Calculated properties

A neutral germanium monovacancy (VGe) (site 4 of 6) in SnGe6Se3Te4 [Cm] (calculated in a cell of 42 atoms) was studied in HSE06, where its theoretical widest gap near the Fermi level equals 0.365 eV and its theoretical gap between filled and empty levels equals 0.000 eV.